Sr5Zr3F22 in P21212 by r2SCAN => formation energy -4.19 eV per atom
Au6Sn2Si in P21/c by r2SCAN => plasma frequency 4.16 eV, rms Fermi velocity 6.00 ×10⁵ m/s, resistivity times mean free path 18.6 ×10⁻¹⁶ Ω m², lowest plasma frequency 4.00 eV, highest plasma frequency 4.40 eV, resistivity times mean free path along best axis 16.6 ×10⁻¹⁶ Ω m²
SrTl2 in P6_3/mmc, #194 by r2SCAN => bulk modulus 34 GPa
MgAl4VO8 in R3m by r²SCAN+U => bulk modulus 201 GPa
BiHfTaO6 in P-31c, #163 by r²SCAN+SOC => r2SCAN gap with the coupling 2.26 eV
MgZrRuRh in F-43m, #216 by r2SCAN => bulk modulus 163 GPa
Pd2BiTe in P-6m2, #187 by r2SCAN => formation energy -0.35 eV per atom
Tl5CoCl8 in I-4m2, #119 by r²SCAN+U+rVV10 => electrons per atom (filled shells, Tl 6s) 1.9, band centre from the valence band top (filled shells, Tl 6s) -3.10 eV, electrons per atom (filled shells, Tl 6p) 0.8, electrons per atom (filled shells, Co 3d) 7.0, band centre from the valence band top (filled shells, Co 3d) -5.16 eV, electrons per atom (filled shells, Cl 3p) 5.4
aluminum monotelluride in C2/m, #12 by HSE06 => calculated least direct gap 2.31 eV, calculated band gap with spin-orbit coupling 2.09 eV, calculated least direct gap with spin-orbit coupling 2.25 eV
Ba3SrNb2O9 in P-3m1, #164 by r2SCAN => hole mass (in the ab plane) 2.6 m_e, hole mass (along c) 9.1 m_e
(CH3NH3)2AgInBr6 in P-3 by r²SCAN+rVV10 => electron density of states mass 1.1 m_e, effective density of conduction states at 300 K 3e+19 per cm³, distance to the next conduction band 1.09 eV, hole mass 4.0 m_e, hole density of states mass 7.7 m_e, effective density of valence states at 300 K 5.4e+20 per cm³
Sr3CuGe3 in C2/m, #12 by r2SCAN => plasma frequency 2.18 eV, rms Fermi velocity 3.86 ×10⁵ m/s, resistivity times mean free path 43.9 ×10⁻¹⁶ Ω m², lowest plasma frequency 1.05 eV, highest plasma frequency 3.17 eV, resistivity times mean free path along best axis 24.1 ×10⁻¹⁶ Ω m²
Eu5Cd2Sb5F in Cmcm, #63 by r²SCAN+rVV10 => electrons per atom (filled shells, Eu 5d) 1.5, band centre from the Fermi level (filled shells, Eu 5d) -3.59 eV, electrons per atom (filled shells, Eu 4f) 6.9, band centre from the Fermi level (filled shells, Eu 4f) -0.33 eV, electrons per atom (filled shells, Cd 4d) 9.9, band centre from the Fermi level (filled shells, Cd 4d) -9.55 eV
GdAl in Cmcm, #63 by r2SCAN => bulk modulus 64 GPa
RbGeP in Cm, #8 by r²SCAN+rVV10 shifted to the HSE06 gap => refractive index at 589 nm (along b) 2.27, refractive index at 589 nm (at 26° from c) 2.37, refractive index at 589 nm (at 63° from a) 2.62
Co2Ni3 in C2/m, #12 by r2SCAN => volume 10.8 Å³ per atom